First-principles data

| formula | space group | case | functional | adsorption energy of S by a learned potential, on a structure that it relaxed and DFT didn't [eV] |
|---|---|---|---|---|
| FeNi7 | Fm-3m | (111) surface | learned potential, on a structure that it relaxed and DFT didn't | -1.98 |